Calculated properties

Compound, Space group, Functional, Remark, "Energy of mixing ΔE_mix (reference states: Ti₃MoN₂ and Hf₃MoN₂, both in space group Imm2) [meV/atom]"
Hf₃Ti₃Mo₂N₄, C2, optB88-vdW, doubtful: it includes the strain energy of another functional's geometry, -0.240